Calculated properties

Compound, Symmetry, Case, Method, Energy per unit area to cleave the crystal [meV Å⁻²], Mean of the two principal surface stresses (tension positive) [N/m]
ilmenite-type SnTiO3, R-3, "(0001) surface, Sn-terminated, with 3 O beneath", r²SCAN+rVV10, 16.9, 0.1